Simulation summary

Within HSE06, Li2Zn2W2O9 in P-3c1, No. 165 is found to have a formation energy of -2.0 eV per atom.
TiV in P2_1/m, No. 11 was studied in PBEsol, where its formation energy equals 0.1 eV per atom.
Within r2SCAN, Hf16Mo16(CN)C31 in R3m, No. 160 (no spin) is found to have a formation energy of -0.5 eV per atom.
hexagonal ZrO in P-62m was studied in r2SCAN+rVV10, where its formation energy equals -3.0 eV per atom.
CsLi7(P2O7)2 in P-1, No. 2 was studied in r2SCAN, where its formation energy equals -2.5 eV per atom.
Within r2SCANh, Ba8Zn15GeO24 in Fmm2 is found to have a formation energy of -2.0 eV per atom.
Within r2SCAN, HfZn3 in P6_3/mmc, No. 194 is found to have a formation energy of -0.2 eV per atom.
YRu2 in P63/mmc was studied in r2SCAN, where its formation energy equals -0.3 eV per atom.
ScZrN2 in R-3m, No. 166 was studied in r2SCAN, where its formation energy equals -2.1 eV per atom.
Within r2SCAN, Mn3Al2B2 in Cmmm, No. 65 (no spin) is found to have a formation energy of -0.2 eV per atom.
Within r2SCAN+rVV10, Mg3Pd4In2 in R-3m, No. 166 is found to have a formation energy of -0.6 eV per atom.
Cu2CdSiSe3S in Cm, No. 8 was studied in HSE06+D3, where its formation energy equals -0.5 eV per atom.